Simulation summary

formula & system & method & remark & result \\
\hline
indium zinc oxide (amorphous, 5 In per 1 Zn) & O atom (neighbours Zn at 1.89 Å (which has 4 O), In at 2.07 Å (5 O), In at 2.14 Å (5 O), In at 2.34 Å (4 O); 2.79 Å from the defect) at an O vacancy (charge 0; the missing O was bonded to 3 In; nearest metals In at 1.5 Å, In at 1.9 Å, In at 2.7 Å, In at 2.8 Å and Zn at 2.9 Å) & r²SCAN with half a core hole & such values missed their lab check; a learned potential made the glass & shift of the onset of the O K-edge absorption (relative to the same atom without the defect) -0.39 eV; shift of the centroid of the O K-edge absorption (relative to the same atom without the defect) -0.09 eV \\
amorphous In-Ga-Zn oxide (In:Ga:Zn = 3:2:1) & O atom (neighbours Ga at 1.80 Å (which has 4 O), In at 2.15 Å (6 O), In at 2.22 Å (6 O); 2.6 Å from the defect) at an O vacancy (charge 0; the missing O was bonded to 1 In, 2 Ga and 1 Zn; nearest metals Ga at 1.8 Å, In at 1.8 Å, Zn at 2.5 Å, Ga at 2.5 Å and Ga at 3.5 Å) & LAK with a full core hole on r²SCAN geometries & such values missed their lab check; a learned potential made the glass & shift of the onset of the O K-edge absorption (relative to the same atom without the defect) 0.04 eV; shift of the centroid of the O K-edge absorption (relative to the same atom without the defect) 0.03 eV \\
amorphous In-Ga-Zn-O (In:Ga:Zn = 1:3:2) & hydroxyl's O at interstitial H (charge +1) & r²SCAN with half a core hole & such values missed their lab check; a learned potential made the glass; some sites include a lasting rearrangement of the glass & shift of the onset of the O K-edge absorption (relative to the same atom without the defect, mean over the 4 sites where it's bonded to 1 In, 1 Ga and 1 Zn) 1.86 eV; shift of the onset of the O K-edge absorption (relative to the same atom without the defect, mean over the 3 sites where it's bonded to 1 In and 1 Zn) 2.02 eV; shift of the onset of the O K-edge absorption (relative to the same atom without the defect, mean over the 5 sites where it's bonded to 1 In and 2 Zn) 2.12 eV; shift of the centroid of the O K-edge absorption (relative to the same atom without the defect, mean over 35 sites) 1.30 eV; shift of the centroid of the O K-edge absorption (relative to the same atom without the defect, lowest of 35 sites) 0.70 eV; shift of the centroid of the O K-edge absorption (relative to the same atom without the defect, highest of 35 sites) 1.96 eV \\
gallium zinc oxide (amorphous, 1 Ga per 2 Zn) & O atom (of a hydroxyl; neighbours Ga at 1.89 Å (which has 4 O), Zn at 2.03 Å (4 O); H at 0.999 Å; 1.0 Å from the defect) at interstitial H (charge +1; as a hydroxyl; nearest metals Ga at 2.4 Å, Zn at 2.4 Å, Zn at 2.5 Å, Zn at 2.9 Å and Zn at 3.0 Å) & LAK with a full core hole on r²SCAN geometries & such values missed their lab check; a learned potential made the glass; includes a lasting rearrangement of the glass & shift of the onset of the O K-edge absorption (relative to the same atom without the defect) 1.28 eV; shift of the centroid of the O K-edge absorption (relative to the same atom without the defect) 1.24 eV \\
gallium zinc oxide (amorphous, 1 Ga per 1 Zn) & O atom (neighbours Ga at 1.85 Å (which has 4 O), Ga at 1.86 Å (5 O), Zn at 2.00 Å (4 O); 1.65 Å from the defect) at an O vacancy (charge +2; the missing O was bonded to 2 Ga and 1 Zn; nearest metals Zn at 1.8 Å, Ga at 2.0 Å, Ga at 2.4 Å, Ga at 3.0 Å and Zn at 3.2 Å) & LAK with a full core hole on r²SCAN geometries & such values missed their lab check; a learned potential made the glass & shift of the onset of the O K-edge absorption (relative to the same atom without the defect) 0.07 eV; shift of the centroid of the O K-edge absorption (relative to the same atom without the defect) 0.02 eV \\
amorphous In-Zn oxide (In:Zn = 1:5) & O atom (of a hydroxyl; neighbours Zn at 1.99 Å (which has 4 O), Zn at 2.04 Å (4 O), Zn at 2.16 Å (5 O); H at 1.024 Å; 1.02 Å from the defect) at interstitial H (charge +1; as a hydroxyl; nearest metals Zn at 2.2 Å, Zn at 2.4 Å, Zn at 2.5 Å, Zn at 2.6 Å and Zn at 3.0 Å) & r²SCAN with a full core hole & such values missed their lab check; a learned potential made the glass; includes a lasting rearrangement of the glass & shift of the onset of the O K-edge absorption (relative to the same atom without the defect) 1.41 eV; shift of the centroid of the O K-edge absorption (relative to the same atom without the defect) 1.19 eV \\
amorphous Ga-Zn oxide (Ga:Zn = 2:1) & O atom (neighbours Ga at 1.83 Å (which has 4 O), Ga at 1.84 Å (4 O), Zn at 1.94 Å (4 O); 2.25 Å from the defect) at an O vacancy (charge 0; the missing O was bonded to 2 Ga and 1 Zn; nearest metals Ga at 1.4 Å, Ga at 1.7 Å, Zn at 2.3 Å, Ga at 3.1 Å and Ga at 3.1 Å) & r²SCAN with a full core hole & such values missed their lab check; a learned potential made the glass & shift of the onset of the O K-edge absorption (relative to the same atom without the defect) 0.38 eV; shift of the centroid of the O K-edge absorption (relative to the same atom without the defect) 0.09 eV \\
amorphous In-Ga-Zn-O (In:Ga:Zn = 2:1:1) & O atom (neighbours In at 2.09 Å (which has 5 O), In at 2.13 Å (4 O), In at 2.29 Å (6 O), In at 2.30 Å (6 O); 2.55 Å from the defect) at an O vacancy (charge +2; the missing O was bonded to 3 In; nearest metals In at 2.2 Å, In at 2.5 Å, Ga at 2.7 Å, Zn at 2.7 Å and Zn at 2.8 Å) & r²SCAN with half a core hole & such values missed their lab check; a learned potential made the glass; includes a lasting rearrangement of the glass & shift of the onset of the O K-edge absorption (relative to the same atom without the defect) -0.31 eV; shift of the centroid of the O K-edge absorption (relative to the same atom without the defect) -0.21 eV \\
amorphous In-Ga-Zn-O (In:Ga:Zn = 1:3:6) & O atom (of those within 4 Å) whose 1s level changes most at an O vacancy (charge 0) & LAK with a full core hole on r²SCAN geometries & such values missed their lab check; a learned potential made the glass; some sites may ionize in a larger cell; some sites include a lasting rearrangement of the glass & shift of the onset of the O K-edge absorption (relative to the same atom without the defect, mean over the 9 sites where it's bonded to 1 Ga and 3 Zn) -0.33 eV; shift of the onset of the O K-edge absorption (relative to the same atom without the defect, mean over the 5 sites where it's bonded to 1 In, 1 Ga and 2 Zn) -0.24 eV; shift of the onset of the O K-edge absorption (relative to the same atom without the defect, mean over the 3 sites where it's bonded to 1 In and 3 Zn) -0.35 eV; shift of the centroid of the O K-edge absorption (relative to the same atom without the defect, mean over 33 sites) -0.05 eV; shift of the centroid of the O K-edge absorption (relative to the same atom without the defect, lowest of 33 sites) -0.39 eV; shift of the centroid of the O K-edge absorption (relative to the same atom without the defect, highest of 33 sites) 0.26 eV \\
amorphous In-Ga-Zn oxide (In:Ga:Zn = 3:1:2) & O atom (of a hydroxyl; neighbours Zn at 1.92 Å (which has 4 O), Zn at 2.03 Å (5 O), Zn at 2.15 Å (4 O); H at 0.973 Å; 0.97 Å from the defect) at interstitial H (charge +1; as a hydroxyl; nearest metals Zn at 2.4 Å, Zn at 2.5 Å, Zn at 2.7 Å, Zn at 2.8 Å and Ga at 3.1 Å) & r²SCAN with a full core hole & such values missed their lab check; a learned potential made the glass & shift of the onset of the O K-edge absorption (relative to the same atom without the defect) 3.00 eV; shift of the centroid of the O K-edge absorption (relative to the same atom without the defect) 1.09 eV \\
indium gallium oxide (amorphous, 1 In per 5 Ga) & O atom (neighbours Ga at 1.88 Å (which has 4 O), Ga at 1.90 Å (4 O), Ga at 1.93 Å (4 O); 3.81 Å from the defect) at an O vacancy (charge +2; the missing O was bonded to 3 Ga; nearest metals Ga at 1.7 Å, Ga at 2.1 Å, Ga at 2.2 Å, Ga at 2.5 Å and Ga at 3.3 Å) & r²SCAN with a full core hole & such values missed their lab check; a learned potential made the glass & shift of the onset of the O K-edge absorption (relative to the same atom without the defect) 0.67 eV; shift of the centroid of the O K-edge absorption (relative to the same atom without the defect) -0.23 eV \\
amorphous Ga2O3 & O atom (neighbours Ga at 1.88 Å (which has 5 O), Ga at 1.89 Å (4 O), Ga at 1.95 Å (4 O); 2.91 Å from the defect) at an O vacancy (charge 0; the missing O was bonded to 3 Ga; nearest metals Ga at 2.1 Å, Ga at 2.1 Å, Ga at 2.3 Å, Ga at 3.0 Å and Ga at 3.2 Å) & r²SCAN with a full core hole & such values missed their lab check; a learned potential made the glass & shift of the onset of the O K-edge absorption (relative to the same atom without the defect) -0.47 eV; shift of the centroid of the O K-edge absorption (relative to the same atom without the defect) -0.17 eV \\